Calculated properties

Hf2CSe MAX phase by DFT-r2SCAN -> shear modulus 120 GPa, Young's modulus 292 GPa
PbTi2GeO6 (space group R3) by DFT-r2SCAN -> volume 14.8 Å³/atom
Zr2P4O13S (space group C2) by r²SCAN+rVV10 -> volume 14.8 Å³/atom
Th2La3As5 (space group I4/mmm) by r²SCAN+rVV10 -> net moment 0.00 μB/atom
PbICl (space group Pnma), carriers: electrons by DFT-HSE06 -> electron mass in HSE06, in the lightest direction 0.76 mₑ, electron mass in HSE06, in the heaviest direction 1.89 mₑ, assured density-of-states mass of the electrons in HSE06 1.78 mₑ, complexity factor of the electrons in HSE06 5, assured complexity factor of the electrons in HSE06 2.5, least vertical distance from the electrons' band to the next, near its edge, in HSE06 0.00 eV
TbY3O6 (space group Ia-3), temperature: 300 by DFT-HSE06 -> lattice thermal conductivity in its best direction at 300 K by the Boltzmann equation in HSE06 10.28 W/(m K), mean lattice thermal conductivity with one isotope of each element at 300 K by the Boltzmann equation in HSE06 10.34 W/(m K), share of the heat-carrying phonons' scattering that is by four-phonon collisions at 300 K by the Boltzmann equation in HSE06 2.0 %, free path beyond which half of the heat is carried at 300 K by the Boltzmann equation in HSE06 130.0 nm, lattice thermal conductivity along a at 300 K by the Boltzmann equation in HSE06 10.28 W/(m K), lattice thermal conductivity along b at 300 K by the Boltzmann equation in HSE06 10.28 W/(m K)
Al2MnO4 (space group Pnma) by r²SCAN+U -> free path beyond which half of the heat is carried at 300 K by the Boltzmann equation in r2SCAN+U 27.9 nm, share of the heat-carrying phonons' scattering that is by four-phonon collisions at 300 K by the Boltzmann equation in r2SCAN+U 4.9 %
SnZnAg2S4 (space group I-42m) by AMSET without the carriers' screening of phonons (r²SCAN's bands fitted to HSE06's, with spin-orbit coupling) -> mobility of holes at 600 K by AMSET 10 cm²/(V s), peak power factor with holes at 600 K by AMSET 9.5 μW/(cm K²), Seebeck coefficient with 10¹⁹ holes per cm³ at 600 K by AMSET 453 μV/K, peak figure of merit with holes at 600 K for an assumed lattice 0.44, mobility of holes at 600 K by AMSET along the second-best axis 9 cm²/(V s), rate at which polar phonons scatter holes in the pure crystal at 600 K 158.2 per ps
Mg11Ba2Tl2Sb2F34 (space group P-1) by DFT-r2SCAN -> volume 13.0 Å³/atom
HgGa4P4Se (space group R3m), (11-23) surface by DFT-r2SCAN -> surface energy 0.75 J/m2
Re2PdO8 (space group Fddd) by vdW-DF3-opt2 -> energy of formation -1.40 eV/atom
Fe(OH)F (space group R3m), temperature: 300 by Boltzmann equation in r²SCAN+rVV10 (remark: without scattering by spins) -> mean lattice thermal conductivity at 300 K by the Boltzmann equation in r2SCAN 4.40 W/(m K), lattice thermal conductivity in r2SCAN with dispersion forces at 300 K in the worst direction 3.97 W/(m K), ratio of the best direction's lattice thermal conductivity to the worst's at 300 K by the Boltzmann equation in r2SCAN 1.17
Re5Mo3Zr4 (space group P-6m2) by DFT-r2SCAN -> net moment 0.00 μB/atom
ZnBPO (space group R3m), temperature: 300, grain: 2 by DFT-r2SCAN -> lattice thermal conductivity along c at 300 K by the Boltzmann equation in r2SCAN 26.69 W/(m K)
CaBi2O4 (space group P-1) by DFT-r2SCAN -> density 7.16 g/cm³, energy above competing phases 21 meV/atom, cohesive energy 4.43 eV/atom
In2AgAsTe2 (space group I-4m2) by r²SCAN+rVV10 -> energy of formation -0.33 eV/atom
Zr3N2(01-15) (space group R-3m) by DFT-PBEsol -> surface energy 1.67 J/m2
MoIn2O6 (space group Pbcn) by Meep, on r²SCAN with the gap of HSE06 -> wire-grid extinction ratio at 248 nm 34.3 dB, wire-grid transmittance at 248 nm 44 %
CuSbTeS (space group Pnma) by DFT-r2SCAN -> electronic permittivity by r2SCAN 17.69
B3N3H2 (space group Pmmn) by DFT-HSE06 -> theoretical band gap 5.47 eV
ZnInGaGeN4 (space group I-4) by DFT-HSE06 -> net moment 0.00 μB/atom
Mg13Se7S6 (space group R-3) by DFT-r2SCAN -> net moment 0.00 μB/atom
schafarzikite-type ZnSb2O4, temperature: 300 by DFT-r2SCAN -> lattice thermal conductivity in its best direction at 300 K by the Boltzmann equation in r2SCAN 2.76 W/(m K), mean lattice thermal conductivity with one isotope of each element at 300 K by the Boltzmann equation in r2SCAN 1.98 W/(m K), share of the heat-carrying phonons' scattering that is by four-phonon collisions at 300 K by the Boltzmann equation in r2SCAN 23.0 %, free path beyond which half of the heat is carried at 300 K by the Boltzmann equation in r2SCAN 7.1 nm, lattice thermal conductivity along a at 300 K by the Boltzmann equation in r2SCAN 1.55 W/(m K), lattice thermal conductivity along b at 300 K by the Boltzmann equation in r2SCAN 1.55 W/(m K)
SnIn2CdAs4(001) (space group I-4) by r²SCAN+rVV10 -> surface energy 0.80 J/m2